Relaxed structures from a DFT study of these cases:
- P on Si's site with added H near the interface of HfO2/SiO2 on Si0.75Ge0.25(001) strained to Si
- P on Si's site near the interface of HfO2/SiO2 on Si0.75Ge0.25(001) strained to Si

They can include metastable forms and reference structures, such as a clean host or a free molecule. Learned potentials proposed many of the starting structures, and made any amorphous part.

A periodic cell (Ge22H5Hf33O130PSi99, charge +1, net moment 1 μB), relaxed in r2SCAN:
290
Lattice="10.8885 0 0 0 10.8885 0 1.0626 -0.3853 38.1647" pbc="T T T"
O 2.899 2.674 0.067
O 8.374 8.046 0.13
Si 4.09 3.789 0.205
Si 9.522 9.199 0.19
Si 1.638 1.671 0.298
Si 2.049 6.981 0.267
Si 4.135 9.3 0.256
Si 7.256 6.901 0.388
Si 7.549 1.726 0.452
Si 9.2 3.487 0.459
Si 0.302 8.063 1.472
Ge 2.88 10.858 1.502
Si 5.73 2.696 1.578
Si 3.117 5.423 1.615
Ge 5.646 8.094 1.618
Si 8.559 10.863 1.61
Ge 0.12 2.669 1.745
Ge 8.36 5.302 1.705
Si 4.356 1.281 2.897
Si 9.875 6.699 2.924
Si 1.586 9.43 2.939
Ge 7.082 9.524 2.945
Ge 1.619 4.118 2.971
Si 9.824 1.2 3.146
Si 6.98 3.997 3.101
Si 4.404 6.7 3.083
Ge 2.998 2.636 4.32
Si 2.983 8.095 4.324
Ge 8.472 8.065 4.31
Si 5.674 10.836 4.338
Si 8.406 2.619 4.391
Si 0.265 5.415 4.4
Si 0.32 10.746 4.437
Si 5.724 5.364 4.492
Si 7.044 1.267 5.714
Si 9.804 3.993 5.734
Si 1.649 6.748 5.711
Si 4.359 9.431 5.718
Si 9.808 9.417 5.743
Si 1.659 1.263 5.765
Si 4.336 3.983 5.756
Si 7.13 6.723 5.787
Si 0.274 2.628 7.11
Ge 5.678 2.582 7.125
Ge 2.985 5.368 7.117
Si 8.507 5.369 7.139
Ge 0.273 8.047 7.119
Si 5.741 8.085 7.114
Si 3.034 10.798 7.109
Ge 8.423 10.797 7.1
Si 4.363 1.187 8.546
Si 9.816 1.266 8.487
Si 1.621 3.983 8.492
Ge 7.082 4.006 8.478
Si 4.398 6.713 8.488
Si 7.082 9.426 8.515
Ge 1.635 9.466 8.513
Si 9.859 6.689 8.555
Si 2.98 2.596 9.806
Si 8.508 8.115 9.846
Si 11.114 -0.094 9.895
Ge 8.434 2.594 9.901
Si 0.355 5.347 9.932
Si 5.712 5.35 9.871
Ge 3.043 8.062 9.904
Si 5.735 10.725 9.943
Si 7.157 6.724 11.114
Si 1.638 1.249 11.161
Si 4.377 3.884 11.176
Si 9.834 3.992 11.205
Si 7.086 1.186 11.314
Si 1.738 6.705 11.348
Si 9.812 9.43 11.336
Si 4.392 9.369 11.352
Ge 11.125 2.563 12.542
Ge 8.485 5.415 12.548
Ge 2.997 -0.045 12.61
Si 5.711 2.569 12.623
Si 3.151 5.251 12.621
Ge 5.858 7.931 12.688
Si 11.232 8.079 12.687
Si 8.381 10.738 12.756
Si 6.899 4.192 13.829
P 5.103 5.896 13.792
Ge 1.588 4.03 13.905
Si 9.662 1.356 14.035
Si 9.773 6.83 14.027
Si 1.567 9.574 14.029
Si 4.33 1.312 14.082
Ge 7.004 9.406 14.322
Si 10.902 5.206 15.214
Si 2.654 2.471 15.26
Si 8.548 3.074 15.28
Si 11.281 0.251 15.379
Si 8.818 8.376 15.531
Si 5.122 10.459 15.454
O 1.562 1.347 15.717
O 9.74 4.121 15.708
Si 3.123 9.071 15.734
O 3.505 7.48 15.824
Si 4.901 6.674 15.876
H 6.04 7.581 16.12
H 0.761 5.767 16.353
O 8.016 2.308 16.611
O 3.063 3.256 16.618
H 5.58 0.047 16.79
O 10.932 10.522 16.866
O 4.898 5.549 16.995
O 8.723 7.934 17.118
O 2.395 9.362 17.158
Si 0.99 9.676 17.91
O 6.402 3.708 17.99
Si 7.751 2.818 18.142
Si 2.535 3.347 18.153
O 1.015 3.963 18.212
O 10.031 5.926 18.182
Si 5.202 4.723 18.347
O 11.067 8.334 18.288
Si 9.689 7.492 18.377
O 9.16 3.507 18.598
O 2.586 1.857 18.756
Si 10.461 4.487 18.822
O 3.751 4.184 18.856
O 7.293 1.636 19.12
O 1.412 10.431 19.254
O 5.841 5.66 19.489
O 8.921 7.769 19.796
Si 1.908 0.946 19.901
O 6.642 10.186 20.154
O 11.421 1.72 20.29
Si 7.468 0.69 20.424
O 10.678 4.722 20.387
O 9.093 0.497 20.52
Si 6.327 5.301 21.002
O 2.862 0.712 21.163
O 7.783 4.656 21.229
Si 10.276 1.248 21.306
Si 9.145 8.092 21.385
Hf 5.953 8.936 21.501
O 5.229 4.262 21.626
O 6.336 6.791 21.665
O 10.324 9.063 21.674
O 7.033 1.303 21.842
O 3.199 5.864 21.804
Hf 9.667 4.593 22.023
O 4.099 8.342 22.04
O 9.874 2.562 22.218
O 7.819 8.687 22.223
O 9.283 6.697 22.256
O 1.502 7.826 22.273
O 2.8 3.249 22.392
Si 3.831 4.482 22.377
O 10.865 0.386 22.542
Si 2.956 7.293 22.511
O 5.303 10.406 22.751
Hf 3.128 1.163 23.087
O 11.253 4.93 23.32
Hf 11.511 9.341 23.263
Hf 7.529 6.758 23.501
O 2.508 10.06 23.508
Hf 6.487 0.955 23.747
O 4.876 2.106 23.82
O 1.494 1.9 23.916
O 6.417 5.137 23.94
O 3.766 4.757 24.017
O 8.803 4.941 24.11
Hf 10.346 1.624 24.207
O 8.31 2.044 24.233
O 3.277 7.319 24.19
O 5.824 7.723 24.197
Hf 4.37 9.29 24.287
Hf 1.804 3.912 24.351
O 11.401 7.894 24.777
O 10.583 -0.237 24.91
Hf 10.37 6.097 24.913
O 8.68 7.51 24.974
O 6.174 10.204 25.043
Hf 7.43 3.696 25.137
Hf 4.986 6.03 25.134
O 3.682 0.458 25.273
O 10.946 3.192 25.446
O 1.328 5.562 25.649
O 6.502 1.717 25.796
O 5.546 4.128 26.012
O 2.677 3.078 26.057
Hf 2.085 7.4 26.122
Hf 4.546 2.303 26.175
O 3.661 8.825 26.182
O 6.653 6.298 26.481
O 3.697 6.1 26.666
O 8.55 9.769 26.703
O 9.743 6.042 26.793
Hf 6.733 -0.254 26.925
Hf 10.447 10.465 26.943
O 1.413 0.827 27.021
O 7.953 3.774 27.035
Hf 8.235 7.608 26.972
O 1.191 9.151 27.024
O 9.883 1.509 27.133
Hf 2.959 10.497 27.07
Hf 0.907 2.764 27.309
O 4.723 0.684 27.578
O 6.436 8.787 27.735
Hf 6.434 4.864 27.99
O 4.98 3.259 28.233
O 1.844 6.966 28.217
O 9.865 7.954 28.261
O 7.308 1.056 28.376
O 10.353 3.938 28.369
Hf 8.831 2.512 28.513
O 2.26 3.812 28.471
Hf 3.213 5.582 28.627
O 7.931 6.135 28.702
Hf 9.869 5.865 28.936
O 5.141 6.271 28.994
O 2.702 9.715 29.025
O 10.558 10.377 29.031
Hf 11.624 8.544 29.146
Hf 5.629 1.718 29.399
O 0.903 1.895 29.5
O 7.23 3.447 29.546
Hf 5.726 8.235 29.549
O 5.406 10.417 29.887
O 3.709 1.463 30.044
Hf 2.36 2.951 30.348
O 11.038 6.926 30.282
O 9.249 1.909 30.415
O 2.935 5.081 30.532
O 7.331 8.12 30.541
Hf 10.865 0.518 30.738
Hf 3.567 10.317 30.67
O 9.486 4.671 30.9
O 4.334 8.392 31.009
O 11.737 9.364 31.049
O 5.805 2.503 31.385
Hf 7.885 3.24 31.534
O 1.926 0.838 31.752
O 1.027 3.69 31.766
Si 10.542 4.484 32.1
Si 7.672 8.381 32.099
O 3.456 3.341 32.245
O 7.046 4.926 32.221
Hf 11.127 7.846 32.293
O 9.847 0.107 32.42
O 2.353 7.185 32.415
O 9.135 7.831 32.377
O 7.431 9.941 32.416
Hf 2.474 5.159 32.598
Si 4.8 2.576 32.67
O 7.756 1.693 32.764
O 11.196 5.787 32.784
O 3.194 9.807 32.831
O 6.461 7.584 32.937
Si 8.366 0.234 33.044
O 4.247 1.086 33.043
Si 2.733 0.447 33.132
O 4.698 5.917 33.092
Hf 4.023 7.915 33.108
O 9.745 3.539 33.194
Si 6.346 5.922 33.247
O 5.426 3.29 33.998
O 11.189 8.683 34.093
O 1.916 0.733 34.458
O 2.418 5.139 34.559
O 8.225 0.02 34.664
O 7.169 5.806 34.654
Si 9.97 3.382 34.852
O 3.393 7.559 34.967
O 11.498 2.835 35.2
O 8.783 2.451 35.402
O 9.63 4.86 35.399
O 9.253 7.42 35.399
O 3.478 2.505 35.481
Si 5.106 2.755 35.518
Si 10.755 8.083 35.514
Si 1.949 1.917 35.571
Si 8.484 6.008 35.597
Si 2.426 6.385 35.583
Si 7.793 1.187 35.689
O 6.183 1.522 35.661
O 11.811 6.914 35.884
O 5.455 3.745 36.772
O 10.828 9.156 36.766
O 1.869 1.214 37.033
O 2.853 5.791 37.043
O 7.884 5.911 37.107
O 8.136 0.697 37.185
H 5.865 9.484 37.221
H 10.77 3.552 37.316
O 4.091 7.811 37.948

A periodic cell (Ge22H5Hf33O130PSi99, charge -3, net moment 1 μB), relaxed in r2SCAN:
290
Lattice="10.8885 0 0 0 10.8885 0 1.0626 -0.3853 38.1647" pbc="T T T"
O 2.864 2.7 0.052
O 8.333 8.074 0.11
Si 4.051 3.817 0.23
Si 9.48 9.229 0.211
Si 1.604 1.7 0.327
Si 2 7.015 0.294
Si 4.088 9.332 0.29
Si 7.21 6.939 0.411
Si 7.502 1.753 0.487
Si 9.151 3.512 0.492
Ge 2.837 -0.002 1.541
Si 0.252 8.09 1.502
Si 8.51 -0.004 1.635
Si 5.682 2.719 1.609
Si 3.06 5.449 1.63
Ge 5.6 8.126 1.647
Ge 8.31 5.334 1.728
Ge 0.079 2.695 1.77
Si 4.311 1.309 2.941
Ge 1.576 4.142 3.006
Si 9.824 6.724 2.962
Si 1.54 9.453 2.977
Ge 7.04 9.549 2.984
Si 6.933 4.022 3.132
Si 4.339 6.731 3.103
Si 9.78 1.222 3.172
Si 5.63 -0.03 4.381
Si 8.361 2.638 4.427
Ge 2.952 2.662 4.365
Si 0.219 5.437 4.437
Si 2.927 8.117 4.378
Ge 8.419 8.085 4.356
Si 5.654 5.391 4.501
Si 0.271 10.768 4.468
Si 1.611 1.282 5.802
Si 7.001 1.288 5.763
Si 4.285 4.022 5.796
Si 9.757 4.013 5.775
Si 7.043 6.741 5.806
Si 1.586 6.767 5.772
Si 9.768 9.435 5.782
Si 4.313 9.458 5.769
Si 8.422 5.393 7.143
Ge 8.383 10.802 7.146
Si 2.989 -0.054 7.158
Si 0.237 2.645 7.157
Ge 5.636 2.627 7.161
Ge 2.933 5.389 7.179
Si 5.676 8.091 7.171
Ge 11.087 8.062 7.187
Si 9.784 1.269 8.532
Ge 7.04 4.041 8.531
Si 4.322 1.25 8.589
Si 1.577 3.99 8.559
Si 4.333 6.73 8.575
Si 9.729 6.689 8.588
Si 7.054 9.413 8.56
Ge 1.617 9.464 8.551
Ge 8.402 2.61 9.929
Si 2.986 2.661 9.915
Si 5.672 5.37 9.944
Si 11.128 5.364 9.917
Si 5.707 10.755 9.922
Si 11.093 10.785 9.924
Ge 2.961 8.069 10.003
Si 8.392 8.066 9.972
Si 1.606 1.258 11.192
Si 7.063 1.187 11.317
Si 4.33 4.006 11.327
Si 9.775 4.008 11.256
Si 6.943 6.782 11.324
Si 4.445 9.394 11.339
Si 1.583 6.636 11.364
Si 9.794 9.411 11.375
Ge 3.028 -0.061 12.57
Si 5.731 2.577 12.639
Ge 11.131 2.586 12.575
Ge 8.393 5.399 12.602
Si 8.428 -0.114 12.737
Si 3.244 5.583 12.734
Si 11.166 8.033 12.761
Ge 5.469 7.873 12.906
Ge 1.679 4.089 13.779
Si 7.119 3.938 13.973
Si 1.896 9.295 14.012
Si 9.876 1.149 14.061
Si 4.356 1.28 14.066
Si 9.681 6.731 14.127
Ge 7.061 9.453 14.175
P 5.154 5.034 14.394
Si 2.67 2.481 15.174
Si 10.966 5.106 15.181
Si 0.713 0.006 15.284
Si 8.794 2.841 15.294
H 4.693 4.031 15.28
Si 5.244 10.447 15.406
Si 8.165 7.879 15.617
Si 3.616 8.646 15.636
O 1.644 1.299 15.66
O 9.921 3.948 15.793
Si 5.184 6.741 15.856
O 6.775 7.116 16.07
H 0.84 5.715 16.296
O 3.008 3.265 16.579
O 8.109 2.213 16.655
H 5.632 0.074 16.754
O 11.315 10.234 16.771
O 2.669 8.742 17.04
O 8.938 8.092 17.081
O 4.821 5.985 17.278
O 6.393 3.799 17.807
Si 1.362 9.364 17.782
Si 7.716 2.866 18.077
Si 2.557 3.341 18.12
O 10.051 5.914 18.099
O 1.019 3.917 18.259
Si 5.212 4.818 18.306
Si 9.817 7.503 18.307
O 11.267 8.217 18.387
O 9.106 3.552 18.628
O 2.662 1.865 18.753
O 3.787 4.185 18.804
Si 10.451 4.49 18.767
O 1.905 10.249 19.032
O 7.211 1.746 19.136
O 5.933 5.529 19.567
O 9.009 7.713 19.744
Si 2.066 0.786 19.78
O 6.633 10.179 20.091
O 0.587 1.361 20.156
Si 7.46 0.69 20.334
O 10.659 4.754 20.347
O 9.077 0.441 20.402
O 2.944 0.656 21.121
Si 6.359 5.192 21.071
Si 10.304 1.108 21.203
Si 9.214 8.011 21.326
O 7.81 4.582 21.382
Hf 6.003 8.861 21.407
O 10.402 8.972 21.627
O 5.266 4.156 21.698
O 6.342 6.698 21.716
O 7.104 1.258 21.795
O 3.272 5.789 21.873
Hf 9.74 4.519 22.006
O 9.971 2.479 22.076
O 4.148 8.28 22.064
O 7.864 8.611 22.129
O 9.34 6.641 22.253
O 1.544 7.725 22.3
O 2.79 3.206 22.37
Si 3.864 4.389 22.425
O 10.795 0.277 22.513
Si 3.009 7.227 22.537
O 5.459 10.27 22.709
Hf 3.125 1.145 23.052
Hf 0.658 9.274 23.239
O 11.284 4.851 23.335
O 2.527 9.997 23.436
Hf 7.572 6.678 23.479
O 4.994 2.013 23.636
Hf 6.6 0.881 23.672
O 1.44 1.833 23.86
O 6.443 5.071 24.013
Hf 10.348 1.563 24.133
O 3.837 4.607 24.089
O 8.832 4.925 24.138
O 8.354 2.053 24.171
O 3.329 7.246 24.212
O 5.87 7.664 24.224
Hf 4.417 9.233 24.233
Hf 1.825 3.791 24.398
O 11.434 7.873 24.786
Hf 10.419 6.071 24.892
O 8.696 7.518 24.946
O 10.582 10.623 24.911
O 3.662 0.419 25.14
O 6.141 10.197 25.053
Hf 7.453 3.656 25.178
Hf 5.02 6 25.166
O 10.925 3.113 25.456
O 6.521 1.728 25.692
Hf 4.439 2.329 25.702
O 1.348 5.539 25.656
O 5.556 4.098 26.144
O 2.609 3.066 26.19
Hf 2.119 7.384 26.156
O 3.667 8.855 26.152
O 6.655 6.353 26.511
O 3.73 6.108 26.688
O 8.514 9.842 26.682
O 9.748 6.06 26.773
Hf 6.704 -0.158 26.899
Hf 8.243 7.666 26.925
Hf 10.451 10.441 26.943
O 1.376 0.812 27.011
O 1.225 9.162 27.016
Hf 2.986 10.571 27.008
O 7.951 3.817 27.072
O 9.849 1.478 27.209
Hf 0.866 2.756 27.34
O 4.636 0.94 27.47
O 6.424 8.881 27.712
Hf 6.449 4.972 28.052
O 1.896 6.965 28.232
O 9.923 8.031 28.159
O 7.193 1.188 28.359
O 10.309 3.959 28.381
Hf 8.802 2.539 28.52
O 2.122 3.897 28.529
O 4.814 3.764 28.662
Hf 3.327 5.53 28.653
O 7.977 6.225 28.715
Hf 9.901 5.911 28.879
O 5.176 6.453 29.017
O 2.726 9.776 28.985
O 10.576 10.383 29.045
Hf 11.686 8.565 29.114
Hf 5.505 1.938 29.307
O 0.88 1.916 29.517
Hf 5.712 8.387 29.53
O 7.228 3.52 29.554
O 5.339 10.531 29.813
O 3.657 1.547 30.039
O 11.005 6.996 30.261
O 9.222 1.922 30.424
Hf 2.315 3.03 30.353
O 7.331 8.252 30.512
O 2.885 5.182 30.56
Hf 10.853 0.539 30.73
Hf 3.532 10.396 30.652
O 9.475 4.696 30.917
O 4.341 8.509 31.04
O 0.913 9.402 31.037
O 5.796 2.527 31.379
Hf 7.868 3.27 31.526
O 1.9 0.889 31.763
O 1.01 3.734 31.805
Si 10.522 4.534 32.121
Si 7.662 8.445 32.077
O 3.458 3.415 32.229
O 7.023 4.956 32.222
O 9.126 7.898 32.348
Hf 11.121 7.908 32.276
O 9.831 0.115 32.417
O 2.339 7.249 32.423
O 7.401 9.992 32.451
Hf 2.461 5.219 32.604
Si 4.788 2.628 32.66
O 7.762 1.741 32.782
O 11.18 5.852 32.775
O 6.463 7.624 32.904
O 3.168 9.865 32.863
O 4.216 1.148 33.039
Si 8.359 0.277 33.059
Si 2.707 0.502 33.14
O 4.686 5.979 33.093
Hf 4.006 7.983 33.104
O 9.735 3.599 33.228
Si 6.334 5.971 33.236
O 5.404 3.333 34
O 11.154 8.735 34.086
O 1.883 0.793 34.461
O 2.41 5.196 34.566
O 7.152 5.859 34.646
O 8.232 0.072 34.68
Si 9.952 3.438 34.884
O 3.38 7.616 34.969
O 11.482 2.891 35.221
O 8.763 2.502 35.419
O 9.604 4.915 35.425
O 9.225 7.468 35.388
O 3.458 2.547 35.477
Si 5.086 2.795 35.525
Si 10.726 8.134 35.514
O 6.166 1.559 35.645
Si 1.928 1.963 35.593
Si 8.453 6.062 35.613
Si 2.411 6.443 35.59
Si 7.778 1.233 35.707
O 11.788 6.965 35.858
O 5.432 3.772 36.784
O 10.796 9.19 36.775
O 1.847 1.247 37.04
O 2.816 5.844 37.047
O 7.836 5.968 37.108
O 8.104 0.739 37.197
H 5.807 9.513 37.244
H 10.703 3.556 37.334
O 4.043 7.845 37.965

A periodic cell (Ge22H5Hf33O130PSi99), relaxed in r2SCAN:
290
Lattice="10.8885 0 0 0 10.8885 0 1.0626 -0.3853 38.1647" pbc="T T T"
O 2.887 2.666 0.052
O 8.361 8.038 0.113
Si 4.077 3.78 0.211
Si 9.509 9.191 0.194
Si 1.627 1.663 0.3
Si 2.034 6.973 0.272
Si 4.119 9.29 0.256
Si 7.244 6.896 0.391
Si 7.534 1.717 0.457
Si 9.184 3.477 0.46
Si 0.286 8.053 1.474
Ge 2.865 10.848 1.502
Si 5.713 2.685 1.58
Si 3.1 5.413 1.617
Ge 5.631 8.086 1.617
Si 8.542 10.852 1.611
Ge 0.106 2.659 1.744
Ge 8.345 5.294 1.704
Si 4.338 1.271 2.899
Si 9.858 6.689 2.925
Si 1.569 9.421 2.941
Ge 7.065 9.514 2.947
Ge 1.602 4.107 2.974
Si 9.808 1.19 3.146
Si 6.964 3.988 3.101
Si 4.388 6.691 3.083
Ge 2.979 2.624 4.322
Si 2.966 8.085 4.326
Ge 8.454 8.054 4.311
Si 5.656 10.826 4.339
Si 8.388 2.609 4.391
Si 0.247 5.405 4.401
Si 0.3 10.735 4.438
Si 5.705 5.353 4.491
Si 7.025 1.257 5.714
Si 9.786 3.983 5.734
Si 1.63 6.738 5.712
Si 4.341 9.421 5.719
Si 9.788 9.406 5.744
Si 1.64 1.251 5.766
Si 4.317 3.972 5.756
Si 7.111 6.712 5.786
Si 0.253 2.615 7.11
Ge 5.657 2.572 7.125
Ge 2.963 5.354 7.116
Si 8.487 5.359 7.138
Ge 0.251 8.037 7.119
Si 5.722 8.073 7.113
Si 3.013 10.786 7.109
Ge 8.401 10.785 7.101
Si 4.342 1.174 8.546
Si 9.795 1.253 8.487
Si 1.599 3.969 8.493
Ge 7.063 3.995 8.476
Si 4.376 6.703 8.483
Si 7.062 9.412 8.517
Ge 1.613 9.456 8.512
Si 9.838 6.678 8.556
Si 2.955 2.578 9.808
Si 8.489 8.103 9.85
Ge 8.413 2.583 9.898
Si 0.333 5.333 9.932
Si 5.694 5.343 9.865
Ge 3.021 8.05 9.897
Si 5.709 10.711 9.943
Si 11.091 10.782 9.893
Si 7.13 6.715 11.114
Si 1.611 1.234 11.168
Si 4.357 3.873 11.167
Si 9.806 3.983 11.206
Si 7.069 1.169 11.308
Si 1.716 6.696 11.345
Si 4.366 9.35 11.35
Si 9.799 9.418 11.34
Ge 11.091 2.55 12.544
Ge 8.482 5.427 12.55
Ge 2.958 -0.08 12.614
Si 5.684 2.552 12.609
Si 3.13 5.237 12.613
Ge 5.852 7.944 12.694
Si 11.203 8.047 12.694
Si 8.351 10.716 12.754
Si 6.881 4.181 13.8
P 5.092 5.882 13.769
Ge 1.553 4.034 13.895
Si 9.646 1.319 14.039
Si 4.299 1.291 14.062
Si 9.685 6.895 14.055
Si 1.528 9.545 14.055
Ge 7.053 9.346 14.357
Si 2.603 2.441 15.231
Si 10.849 5.239 15.167
Si 8.537 3.066 15.251
Si 11.213 0.176 15.427
Si 5.133 10.438 15.409
Si 9.072 8.664 15.571
O 1.506 1.326 15.663
O 9.716 4.125 15.683
Si 3.134 9.065 15.727
Si 4.92 6.672 15.85
O 3.521 7.473 15.832
H 6.067 7.568 16.092
H 0.728 5.766 16.314
O 8.016 2.317 16.604
O 3.043 3.223 16.592
H 5.551 0.045 16.753
O 4.929 5.54 16.971
O 11.019 10.614 17.014
O 8.816 8.024 17.122
O 2.448 9.361 17.177
O 6.405 3.697 18.016
Si 1.068 9.684 17.965
Si 7.768 2.827 18.128
Si 2.539 3.341 18.124
O 1.023 3.961 18.212
O 10.058 5.957 18.194
Si 5.206 4.724 18.326
Si 9.738 7.537 18.364
O 11.144 8.342 18.358
O 9.167 3.533 18.591
O 2.614 1.863 18.76
O 3.751 4.191 18.826
Si 10.474 4.508 18.801
O 7.34 1.643 19.124
O 1.534 10.392 19.333
O 5.834 5.659 19.486
O 8.957 7.784 19.802
Si 1.966 0.948 19.911
O 6.669 10.199 20.158
O 0.572 1.703 20.29
Si 7.5 0.701 20.422
O 10.687 4.717 20.38
O 9.121 0.491 20.541
Si 6.327 5.301 20.99
O 2.925 0.761 21.183
O 7.786 4.668 21.244
Si 10.313 1.247 21.303
Si 9.163 8.094 21.383
Hf 5.973 8.937 21.48
O 5.234 4.264 21.631
O 6.331 6.789 21.664
O 10.321 9.078 21.718
O 7.057 1.313 21.843
O 3.211 5.877 21.809
Hf 9.681 4.596 22.005
O 4.118 8.355 22.068
O 9.901 2.562 22.216
O 7.824 8.675 22.22
O 9.303 6.698 22.263
O 1.518 7.841 22.279
O 2.799 3.269 22.41
Si 3.839 4.493 22.382
O 10.911 0.4 22.548
Si 2.969 7.304 22.516
O 5.342 10.399 22.748
Hf 3.142 1.182 23.102
O 11.259 4.936 23.323
Hf 11.53 9.355 23.271
Hf 7.538 6.75 23.486
O 2.533 10.075 23.518
Hf 6.505 0.961 23.739
O 4.897 2.115 23.821
O 1.507 1.915 23.937
O 6.424 5.136 23.947
O 3.778 4.768 24.024
O 8.811 4.944 24.116
Hf 10.361 1.638 24.198
O 8.324 2.052 24.236
O 3.285 7.323 24.197
O 5.839 7.718 24.209
Hf 4.394 9.288 24.274
Hf 1.814 3.927 24.356
O 11.409 7.905 24.784
O 10.589 -0.223 24.912
Hf 10.375 6.107 24.905
O 8.68 7.511 24.971
O 6.184 10.211 25.046
Hf 7.443 3.702 25.139
Hf 4.999 6.035 25.139
O 3.695 0.482 25.287
O 10.951 3.201 25.452
O 1.332 5.575 25.652
O 6.516 1.722 25.802
O 5.56 4.135 26.022
O 2.69 3.092 26.066
Hf 2.095 7.41 26.121
Hf 4.559 2.309 26.18
O 3.671 8.837 26.177
O 6.659 6.305 26.493
O 3.705 6.108 26.671
O 8.56 9.775 26.704
O 9.748 6.05 26.79
Hf 6.744 -0.244 26.924
Hf 10.458 10.473 26.942
O 1.422 0.834 27.023
O 7.962 3.78 27.042
Hf 8.243 7.612 26.966
O 1.201 9.16 27.027
O 9.892 1.515 27.143
Hf 2.972 10.506 27.067
Hf 0.914 2.77 27.307
O 4.736 0.691 27.586
O 6.442 8.798 27.737
Hf 6.442 4.868 27.994
O 4.985 3.265 28.24
O 1.853 6.974 28.22
O 9.875 7.96 28.26
O 7.318 1.062 28.383
O 10.362 3.945 28.371
Hf 8.839 2.52 28.517
O 2.263 3.82 28.475
Hf 3.22 5.588 28.627
O 7.94 6.139 28.706
Hf 9.877 5.872 28.932
O 5.147 6.277 28.998
O 2.711 9.722 29.026
O 10.565 10.382 29.033
Hf 11.632 8.55 29.146
Hf 5.637 1.723 29.403
O 0.909 1.9 29.502
Hf 5.729 8.242 29.547
O 7.236 3.451 29.551
O 5.413 10.424 29.895
O 3.714 1.469 30.045
Hf 2.365 2.956 30.348
O 11.044 6.931 30.282
O 9.257 1.916 30.419
O 2.942 5.086 30.533
O 7.332 8.121 30.539
Hf 10.87 0.523 30.739
Hf 3.572 10.323 30.672
O 9.489 4.676 30.899
O 4.337 8.396 31.009
O 11.741 9.368 31.051
O 5.806 2.509 31.388
Hf 7.889 3.245 31.537
O 1.929 0.841 31.751
O 1.029 3.694 31.765
Si 10.544 4.488 32.1
Si 7.673 8.381 32.097
O 3.456 3.344 32.246
O 7.046 4.931 32.217
Hf 11.129 7.85 32.295
O 9.849 0.108 32.419
O 2.354 7.19 32.413
O 9.136 7.832 32.371
O 7.434 9.942 32.411
Hf 2.475 5.162 32.598
Si 4.801 2.58 32.673
O 7.757 1.692 32.757
O 11.198 5.791 32.783
O 3.196 9.81 32.833
O 6.462 7.587 32.936
Si 8.367 0.235 33.043
O 4.249 1.088 33.039
Si 2.734 0.45 33.133
O 4.698 5.92 33.088
Hf 4.022 7.918 33.111
O 9.743 3.542 33.19
Si 6.345 5.924 33.245
O 5.424 3.294 34
O 11.182 8.688 34.092
O 1.911 0.733 34.454
O 2.421 5.139 34.555
O 8.221 0.02 34.66
O 7.166 5.805 34.65
Si 9.966 3.382 34.852
O 3.391 7.557 34.965
O 11.495 2.835 35.191
O 8.777 2.45 35.392
O 9.625 4.86 35.394
O 9.248 7.418 35.389
O 3.473 2.504 35.47
Si 5.101 2.755 35.521
Si 10.748 8.083 35.514
Si 1.944 1.915 35.572
Si 8.479 6.007 35.599
Si 2.423 6.383 35.584
Si 7.788 1.186 35.689
O 6.178 1.519 35.652
O 11.805 6.912 35.869
O 5.448 3.741 36.774
O 10.822 9.151 36.766
O 1.861 1.209 37.027
O 2.841 5.786 37.041
O 7.875 5.908 37.102
O 8.13 0.694 37.18
H 5.845 9.472 37.217
H 10.745 3.532 37.309
O 4.075 7.801 37.942
